Calculated properties

the gas-phase ion-pair formation e⁻ + n-C3F7OCF=CF2 → CF3CF2CFOCFCF2⁺ + F⁻ + e⁻, parent molecule: perfluoro(propyl vinyl ether) by B2GP-PLYP-D3(BJ)//ωB97X-D3(BJ) (remark: not checked against measurements) => thermochemical threshold energy at 0 K 9.78 eV
formation of the W(PF3)2⁺/PF3⁻ ion pair in electron collisions with free W(PF3)3 molecules by r2SCAN-D4//ωB97X-D3(BJ) (remark: not checked against measurements; a ground state's spin is unsure) => thermochemical threshold energy at 0 K 10.31 eV
gas-phase ion-pair formation e⁻ + SnMeBr2 → SnMeBr⁺ + Br⁻ + e⁻ by ωB97M-V//ωB97X-D3(BJ) (remark: not checked against measurements) => thermochemical threshold energy at 0 K 7.14 eV
electron-impact ion-pair formation of Cd⁺ and O⁻ from gas-phase CdO by ωB97M-V//ωB97X-D3(BJ) (remark: not checked against measurements; spin-contaminated; the neutral has a lower form) => thermochemical threshold energy at 0 K 8.16 eV
gas-phase dissociative electron attachment e⁻ + GaH2Ph → GaHPh + H⁻ by B2GP-PLYP-D3(BJ)//ωB97X-D3(BJ) (remark: not checked against measurements) => thermochemical threshold energy at 0 K 2.88 eV
gas-phase dissociative ionization e⁻ + AlCl(NHtBu) → AlCl⁺ + NHtBu + 2 e⁻ by CCSD(T)//ωB97X-D3(BJ) (remark: not checked against measurements) => thermochemical threshold energy at 0 K 11.48 eV
gas-phase dissociative ionization e⁻ + SnH(NMe2) → Sn(NMe2)⁺ + H + 2 e⁻ by CCSD(T)//ωB97X-D3(BJ) (remark: not checked against measurements) => thermochemical threshold energy at 0 K 9.03 eV
gas-phase dissociative electron attachment e⁻ + HfCpBr → HfCp⁻ + Br by ωB97M-V//ωB97X-D3(BJ) (remark: not checked against measurements; a ground state's spin is unsure; spin-contaminated) => thermochemical threshold energy at 0 K 4.52 eV
electron-impact fragmentation of IrBr(CO)2 gas into the cation Ir(CO)2⁺ and the atomic anion Br⁻ by ωB97M-V//ωB97X-D3(BJ) (remark: not checked against measurements; a ground state's spin is unsure) => thermochemical threshold energy at 0 K 8.42 eV
the gas-phase dissociative ionization e⁻ + CH2=CMeCOOMe → CH3C(CH2)CO + OCH3⁺ (rearranged) + 2 e⁻, parent molecule: methyl methacrylate by PBE0-D3(BJ)//ωB97X-D3(BJ) => thermochemical threshold energy at 0 K 11.41 eV
the gas-phase dissociative ionization e⁻ + SbHBr → SbBr + H⁺ + 2 e⁻ by CCSD(T)//ωB97X-D3(BJ) (remark: not checked against measurements) => thermochemical threshold energy at 0 K 16.07 eV
gas-phase reaction e + GeCl3(O2CH) → O2CH⁺ + GeCl3⁻ + e (ion-pair formation, rearranged cation) by PBE0-D3(BJ)//ωB97X-D3(BJ) (remark: not checked against measurements) => thermochemical threshold energy at 0 K 7.49 eV
gas-phase dissociative ionization e⁻ + Ga(CH2tBu)Cl2 → Ga(CH2tBu)Cl⁺ + Cl + 2 e⁻ by PBE0-D3(BJ)//ωB97X-D3(BJ) (remark: not checked against measurements) => thermochemical threshold energy at 0 K 10.86 eV
gas-phase ion-pair formation e⁻ + Ru(MeCp)H → Ru(MeCp)⁺ + H⁻ + e⁻ by r2SCAN-D4//ωB97X-D3(BJ) (remark: not checked against measurements) => thermochemical threshold energy at 0 K 8.15 eV
the gas-phase dissociative ionization e⁻ + Mo(O)EtCl → Mo(O)Et + Cl⁺ + 2 e⁻ by ωB97M-V//ωB97X-D3(BJ) (remark: not checked against measurements; a ground state's spin is unsure) => thermochemical threshold energy at 0 K 17.68 eV
dissociative ionization of gaseous Ir(CO)3 to Ir(CO)2⁺ + CO + 2e⁻ by electron impact by B2GP-PLYP-D3(BJ)//ωB97X-D3(BJ) (remark: not checked against measurements; a ground state's spin is unsure) => thermochemical threshold energy at 0 K 10.04 eV